DFT results

Q: What does r²SCAN+rVV10 give for C12H14Cl2 in P21/c?
A: The electron effective mass mn* (density of states) is 1.5 mₑ, the Nc at room temperature is 4.5e+19 cm⁻³, the splitting between the lowest and second-lowest conduction bands is 0.30 eV, the hole effective mass is 5.4 mₑ, the mdh* is 7.4 mₑ and the VB effective density of states at room temperature is 5e+20 cm⁻³.

Q: What does r²SCAN shifted to the HSE06 gap give for monoclinic SnGaF4 in C2/m?
A: The refractive index in the long-wavelength limit is 1.75, the ε∞ is 3.08, the refractive index at 589 nm is 1.80, the Δn(λ → ∞) is 0.065, the optical anisotropy Δn (589 nm) is 0.077 and the reciprocal dispersive power is 22.

Q: What does r²SCAN+U give for Zn3Fe9(PO4)8 in P-1?
A: The shortest P–O bond length is 1.53 Å, the shortest Fe–O bond length is 2.04 Å and the shortest Zn–O bond length is 2.09 Å.

Q: What does r2SCAN give for monoclinic AlAgKF6 in C2?
A: The E_VBM − E_VBM(opposite spin) is 0.33 eV and the energy of the other spin channel's band edge above the conduction band minimum is 4.38 eV.